When gallium in the (001) face of silicon at −1.6 percent strain with the aluminum chemical potential set to Δμ = −0.43 eV is calculated with r2SCAN, the surface energy is 1.41 J/m², the clearing potential is -0.514 eV, the distance to a phase boundary is 0.084 eV and the segregation energy is -1.43 eV.